First-principles data

| compound | space group | method | result |
|---|---|---|---|
| Sc₅Al₃C₄ (scandium aluminum carbide) | P4/mbm | r²SCAN | permittivity at 633 nm (ε1) 9.6; permittivity at 633 nm (ε2) 14 |
| CuAlCr4Se8 | F-43m | r²SCAN | site moments (Cu) -0.09 μB; site moments (Cr) 2.92 μB |
| Na₂HI | P4/nmm | r²SCAN shifted to the HSE06 gap | onset of direct absorption at 1 per μm 5.05 eV; calculated onset above band gap 0.08 eV; onset of direct absorption at 10 per μm 5.38 eV; direct absorption at 589 nm 0.00 per μm; efficiency of an ideal solar cell 0.5 μm thick by direct absorption 0.0 % |
| CaY₂SnN (calcium yttrium tin nitride) | P4/mmm | r²SCAN | mean Bader basin volume (Ca) 13.6 Å³; mean Bader basin volume (Y) 17.2 Å³; mean Bader basin volume (Sn) 46.3 Å³; mean Bader basin volume (N) 16.8 Å³ |
| RaCdOTe | P6₃mc | r²SCAN+rVV10 | nearest neighbours (Cd–O) 2.12 Å; nearest neighbours (Ra–O) 2.68 Å; nearest neighbours (Cd–Te) 2.84 Å |
| Co₂TiGe (cobalt titanium germanide) | P6₃/mmc | r²SCAN | electrons per atom (filled shells, Ge 4p) 3.2; band centre from the Fermi level (filled shells, Ge 4p) -3.96 eV |
| Ca₃Al₂As₄ (calcium aluminum arsenide) | Pnnm | r²SCAN | bulk modulus 51 GPa |
| Ba₂CaSe₃ (barium calcium selenide) | P-3m1 | r²SCAN+rVV10 | distance to the next valence band 0.03 eV |
| Sr2Rh3IrSn4 | P-4m2 | r²SCAN | elastic constant (C11) 142 GPa; elastic constant (C12) 75.6 GPa; elastic constant (C13) 88.4 GPa; elastic constant (C33) 137 GPa; elastic constant (C44) 34.3 GPa; elastic constant (C66) 38.1 GPa |
| C₁₅H₁₄Cl₂CuN₆O₂ | P-1 | r²SCAN+rVV10 | gap slope with pressure 12.8 meV/GPa; calculated gap slope with log volume -0.16 eV; calculated least direct gap slope with log volume -0.40 eV; hydrostatic bulk modulus 12.4 GPa |
| Sc₄GeAsTe₂ | P2/m | r²SCAN | energy of formation -1.36 eV/atom |
| CsTlCo₂Br₆ (cesium thallium cobalt bromide) | C2/c | r²SCAN+U+rVV10 | sizes of spin moments (with spin-orbit coupling, Co) 2.58 μB |
| Cr₂Rh₈Pt intermetallic | C2/m | r²SCAN | states at the Fermi level 1.04 per eV per atom |
| Ba₂Au₃AlGe₄ (barium gold aluminum germanide) | P-4m2 | r²SCAN | volume 22.6 Å³/atom |
| ErRu₂Ge₂ (erbium ruthenium germanide) | I4/mmm | r²SCAN | mean interband ε2 from 800 to 2500 nm 22 |
| Nd₃Pd₅Sn₅ intermetallic | C2/m | r²SCAN | states at Fermi level with spin-orbit coupling 0.39 per eV per atom |